GeSi:Ga (5% Si, N_Ga = 10^19.9 cm⁻³, T_growth = 850 °C) was studied in HSE (25% exact exchange in Si, 33% in Ge) defect energies with mass action, where its log₁₀ of the free-hole density n_h in cm⁻³ equals 19.90. CsLuCdTe3 (Cmcm) was studied in HSE06, where its theoretical smallest direct band-gap energy E_g,dir equals 2.26 eV. Rb3B2C6 (R-3m, no. 166) was studied in r²SCAN+rVV10, where its formation energy from the elements equals -0.06 eV atom⁻¹. The (001) facet of PdScAs (P4/nmm, no. 129) was studied in r²SCAN+rVV10, where its surface energy γ equals 1.06 J/m². Within r2SCAN, Ta2Y3Si3 (P63/mcm, no. 193) (remark: the magnetic order is undecided) is found to have a magnetic moment per atom of 0.04 μ_B/atom. TlKF2 (P21/m, no. 11) was studied in r²SCAN+rVV10, where its theoretical smallest direct band-gap energy E_g,dir equals 3.13 eV. Within PBE, the (10-12) facet of AlB2-type Al2Th is found to have an E_vac − E_F of 3.54 eV. the Pd/Rh/Ag(111) surface was studied in PBE, where its d-band center ε_d equals -1.91 eV, its energy of the most favorable exchange with the second layer equals -0.12 eV, its height of OH above the scaling line equals -0.22 eV and its oxygen reduction overpotential equals 1.34 V. L10 HgPd was studied in PBE, where its magnetic moment per atom equals 0.00 μ_B/atom. The (10-12) facet of Zn2Rh3Ge (P-3m1, no. 164) was studied in RPBE, where its dissociative adsorption barrier of gas-phase H2 (RPBE) equals 0.07 eV, its RPBE activation energy for H2* dissociation equals 0.04 eV, its DFT-RPBE transition state energy for dissociative chemisorption of H2 equals -0.35 eV, its RPBE molecular adsorption energy of H2 equals -0.40 eV and its RPBE energy of H2 fragments coadsorbed on neighboring sites equals -0.58 eV. BaMgSn (P4/nmm) was studied in r2SCAN, where its magnetic moment per atom equals 0.00 μ_B/atom. Within TASK, LuTeBr (Pmmn, no. 59) is found to have an excess of the minimum direct energy gap over E_g (DFT, TASK functional) of 0.19 eV. The (011) facet of Ru3Ti2LiSi3 (Amm2, no. 38) was studied in learned potential, on a structure that it relaxed and DFT didn't, where its ΔE_N* (MLFF energy and relaxation, not DFT-relaxed) equals -1.71 eV. Pt3Li (Pm-3m, no. 221) was studied in PBE, where its formation energy from the elements equals -0.42 eV atom⁻¹. Within r2SCAN, Ir3LaB2 (C2/m, no. 12) is found to have a formation energy from the elements of -0.48 eV atom⁻¹. nordenskiöldine (CaSnB2O6) was studied in HSE06, where its theoretical smallest direct band-gap energy E_g,dir equals 6.31 eV.